PET-MAD-S 1.6 (machine-learned potential) predicts that Ga$_3$Al$_4$P$_6$N in R3m (remark: without LO-TO splitting) has a highest phonon wavenumber at q = 0 (without LO–TO splitting) of 614 cm^-1.
GGA-PBEsol predicts that Co$_2$Ni$_2$Cu$_3$ in Imm2 (P = 16 GPa) has a density of electronic states g(E) within roughly 0.2 eV on either side of the Fermi level of 1.002 states/eV per atom, a spin polarization near the Fermi level of -66.20 % and a largest atomic spin magnetic moment of 1.582 μB.
BEEF-vdW gives MnFe$_2$Pt$_2$Ni$_5$ in P4/mmm (remark: doubtful: it includes the strain energy of another functional's geometry) a formation energy per atom of -0.05 eV/atom.
CAM-B3LYP predicts that SrRhO6Br in P312 has a calculated band gap of 5.76 eV.
r²SCAN predicts that Bi$_2$TaNbO$_8$ in P2/c has a directionally averaged hole effective mass (harmonic mean) of 0.691 m₀.
PET-OMat-S (machine-learned potential) predicts that Hf3MoC2N2 in R-3m has a bulk modulus B$_0$ of 258 GPa.
MACE-MPA-0 (machine-learned potential) predicts that ordered Sn$_{0.2}$Ge$_{0.8}$Se in C2/m (uniaxial [100] strain of +1%, laterally clamped) has a strain energy per atom of 0.596 meV atom⁻¹ and a uniaxial normal stress (compression negative) of 0.808 GPa.
GGA-PBEsol gives Ti$_3$Co$_2$PdSi$_3$ in Amm2 a R(589 nm) of 54.51 %, a n(589 nm) of 3.366, a n(193 nm) of 1.953 and an absorption index k at 193 nm of 1.994.
HSE06+D3(BJ) predicts that TiPtO$_4$ in P2/m (remark: doubtful) has a calculated direct band gap of 1.360 eV.
GGA-PBEsol predicts that CoNiZnO4 in Imma has a volume of 9.5 Å^3/atom.
MS-PBEl gives MnPtO3 in R-3 a net magnetic moment μ of 0.00 μ_B/atom.
r2SCAN+rVV10 gives TiV$_2$Co in Immm a calculated band gap of 0.00 eV.
r²SCAN gives PdAuSi$_4$ in P4/mmm a volume of 17.1 Å^3/atom.
BEEF-vdW predicts that Mo2SbTe3 in P-3m1 has a density of electronic states g(E) within roughly 0.4 eV on either side of the Fermi level of 0.790 states/eV per atom.
rev-vdW-DF2 gives Hf4NbN4 in I4/m a density of electronic states g(E) within roughly 0.2 eV on either side of the Fermi level of 0.338 states/eV per atom.
PET-MAD-S 1.6+D3(BJ) (machine-learned potential) predicts that hexagonal cadmium(II) telluride has a lowest zone-center optical phonon frequency (negative if imaginary) of 28.85 cm^-1.